Computed values

IrO(CH2CHCHCH2)(a) → Ir(CH2CHCHCH2)(a) + O(a) on the Ir(100) facet; optB88-vdW//rev-vdW-DF2 (remark: the same calculation in rev-vdW-DF2 missed its lab check); activation barrier relative to the adsorbed reactant: 0.64 eV
CHCHCHCHCH(a) → CHCHCHCHC(a) + H(a) on the Pt(111) facet; RPBE//rev-vdW-DF2; activation barrier relative to the adsorbed reactant: 0.63 eV
surface reaction SiClOCH3(a) → SiOCH3(a) + Cl(a) on the Si termination of HfSi(210) (unit cell axes b < c < a); optB88-vdW//rev-vdW-DF2 (remark: the same calculation in rev-vdW-DF2 missed its lab check); activation barrier relative to the adsorbed reactant: 0.03 eV
decomposition of surface-bound H2O to surface-bound OH and H on Mo(321) with 3.6 coadsorbed N(CH3)2 per nm², 1.11 nm² surface supercell; RPBE//rev-vdW-DF2; activation barrier relative to the adsorbed reactant: 0.45 eV; activation energy of the reverse reaction from the separately adsorbed products: 2.08 eV; ETS(covered) − ETS(clean), both relative to the gas phase: 0.46 eV
bond scission in SiH3N(CH3)2* yielding SiH2N(CH3)2* + H* on Si-terminated TaSi2(10-12) after adsorption of an additional 11.8 Si atoms nm⁻², 1.53 nm² surface supercell; rev-vdW-DF2 (remark: this method missed its lab check on clean surfaces' barriers; the saddle has no imaginary mode on a rigid slab); activation barrier relative to the adsorbed reactant: 0.62 eV; Ea,app (from the gas-phase reactant): -0.46 eV
the reaction MoCl4* → MoCl3* + Cl* on Si-terminated tetragonal MoSi2(112) precovered with 7.3 H per nm², 1.24 nm² cell; optB88-vdW//rev-vdW-DF2 (remark: the same calculation in rev-vdW-DF2 missed its lab check on clean surfaces' barriers; the layer rearranges into a higher form than its reference, and a lower one may exist); activation barrier relative to the adsorbed reactant: 0.16 eV; Ea,app (from the gas-phase reactant): -1.85 eV; ETS(covered) − ETS(clean), both relative to the gas phase: 0.79 eV
reaction Al(C2H5)(acac)* → Al(C2H5)* + acac* on Al/Cu-terminated θ-CuAl2(101), acac: acetylacetonate; rev-vdW-DF2 (remark: this method missed its lab check); activation barrier relative to the adsorbed reactant: 1.33 eV
reaction Al(N(CH3)2)* → Al* + N(CH3)2* on Al/Cu-terminated η2-CuAl(001) (axes b < c < a); rev-vdW-DF2 (remark: this method missed its lab check); activation barrier relative to the adsorbed reactant: 0.93 eV
surface step Al(C2H5)Br2* → AlBr2* + C2H5* on Al-terminated ZrAl3(110) with the D0₂₃ structure; rev-vdW-DF2 (remark: this method missed its lab check; the saddle is mainly another motion than the bond's breaking); activation barrier relative to the adsorbed reactant: 0.33 eV; Ea,app (from the gas-phase reactant): -1.77 eV
the reaction CHCCHCC* → CCCHCC* + H* on Al/Ru-terminated RuAl(110); r²SCAN+rVV10//rev-vdW-DF2 (remark: the same calculation in rev-vdW-DF2 missed its lab check; the slab's lower magnetic state isn't used); activation barrier relative to the adsorbed reactant: 0.93 eV
surface reaction Rh(CH2CHCH2)(CO)2(ads) → Rh(CO)2(ads) + CH2CHCH2(ads) on Rh(211) at an initial CH2CHCH2 coverage of 1.9 nm⁻², 1.07 nm² surface supercell; rev-vdW-DF2 (remark: this method missed its lab check on clean surfaces' barriers; the layer rearranges into a higher form than its reference, and a lower one may exist); activation barrier relative to the adsorbed reactant: 0.08 eV; Ea,app (from the gas-phase reactant): -3.47 eV
bond scission in SiH2I2* yielding SiHI2* + H* on Si-terminated NiSi2(111) after adsorption of an additional 15.6 Si atoms nm⁻², 1.15 nm² surface supercell; rev-vdW-DF2 (remark: this method missed its lab check on clean surfaces' barriers; a lower path, on which other bonds change too, may exist; only an estimate, as no saddle converged); activation barrier relative to the adsorbed reactant: 0.53 eV; Ea,app (from the gas-phase reactant): 0.04 eV